Within HSE06 ΔSCF on r²SCAN+rVV10 geometries, a Pt atom (in C8H13Pt; bonded to 7 C, and to Ge of the surface) of reacted Pt(MeCp)Me3 (split into C8H13Pt (on Ge) and CH3 (on Ge)) on bare Ge(100), with buckled dimers (p(2×2)) (coverage 0.78 per nm²) (remark: not checked against measurements; other products may be lower; less sure for a transition metal in a compound) is found to have a core-level Pt 4f7/2 binding-energy shift (relative to Pt bonded to 8 C in gaseous Pt(MeCp)Me3) of -0.99 eV.

A Pt atom (in C2H6Pt; bonded to 2 C, and to 2 Si and 2 Ni of the surface) of reacted Pt(MeCp)Me3 (split into C2H6Pt (on Ni and Si), C6H7 (on Ni and Si) and CH3 (on Si)) on bare NiSi(010), in the setting Pnma, whose b is the shortest axis (coverage 0.89 per nm²) was studied in PBEsol ΔSCF on r²SCAN+rVV10 geometries (remark: not checked against measurements; the thin slab distorts; the surface is metastable, as it has a lower form; other products may be lower; less sure for a transition metal in a compound), where its core-level Pt 4f7/2 binding-energy shift (relative to Pt bonded to 8 C in gaseous Pt(MeCp)Me3, after adding the adsorbate-free surface's work function) equals -2.00 eV.